LDA on r2SCAN+rVV10 geometries predicts that a polar o-phase (Pca21) HfO$_{2}$ (001) film with 6 layers of metal ions and vacuum on both sides (polar axis: c, cell: 1x2 (52 Å²), positive face: F⁻ added, negative face: F replaces O, 1 of each per cell) (remark: not checked against measurements; includes the effect of the field from its faces' net charge; rough, as the bare film leaves this phase) has an energy change from the bare film (per pair of charges put on the faces, taking up HF and giving off H2O, negative if favorable) of -0.538 eV. r2SCAN+rVV10//rev-vdW-DF2 predicts that the reaction H2* + Cl* → HCl* + H* on Si-terminated TiSi(210) (axes b < c < a) (remark: not checked against measurements) has a reaction energy (each species adsorbed separately) of 1.12 eV. r2SCAN+rVV10 gives magnesium- and germanium-codoped wurtzite AlN, with 12.5% and 12.5% of cation sites occupied, respectively (no applied stress, one SQS realization with cell contents Al$_{36}$Mg$_{6}$Ge$_{6}$N$_{48}$) a static permittivity perpendicular to c (at fixed strain) of 8.15 and a static permittivity along c (at fixed strain) of 9.45. r2SCAN-D4//ωB97X-D3(BJ) gives the gas-phase ion-pair formation e⁻ + PdBr → Pd⁺ + Br⁻ + e⁻ (remark: not checked against measurements; includes a large, rough spin-orbit shift) a thermochemical threshold energy at 0 K of 7.80 eV. HSE06 (relaxed in HSE06) predicts that substitutional F at the O site in amorphous InGaZnO$_{4}$ (O site originally coordinated by two Ga (1.84, 1.88 Å) and one Zn (2.03 Å), Fermi level at the CBM, referenced to ½F$_{2}$ and ½O$_{2}$) (remark: a learned potential made the glass; not checked against measurements; one site in one model) has a formation energy (charge +1) of -0.43 eV. rev-vdW-DF2 predicts that the reaction Ti(CH3CH(CH3)O)* → Ti* + CH3CH(CH3)O* on Al-terminated γ-TiAl(110) (remark: this method missed its lab check) has an activation barrier from the adsorbed reactant of 1.06 eV. LAK ΔSCF on r2SCAN geometries predicts that an In atom (with a share of the trapped electrons; neighbours O at 2.06, 2.12, 2.12 and 2.42 Å; nearest metal In at 3.03 Å; 1.76 Å from the defect) at an O vacancy (charge 0; the missing O was bonded to 3 In; nearest metals In at 1.8 Å, In at 2.0 Å, In at 2.0 Å, Ga at 3.2 Å and In at 3.6 Å) in amorphous In-Ga oxide (In:Ga = 1:1) (remark: not checked against measurements; a learned potential made the glass) has a core-level In 3d binding-energy shift (relative to its element's mean in the defect-free film) of -0.32 eV. RPBE//rev-vdW-DF2 gives the reaction CNC(CH3)NC* → CNC(CH2)NC* + H* on Co/Si-terminated CoSi(100) an activation barrier from the adsorbed reactant of 1.49 eV.